Calculated properties

| compound | symmetry | theory | highest magnetic moment on any atom [μB] | μ_0M [T] | energetic preference for ferromagnetism over the lowest-lying alternative ordering [meV per magnetic atom] |
|---|---|---|---|---|---|
| FeOCl | Pmmn | r2SCAN+U | 3.90 | 0.00 | -108 |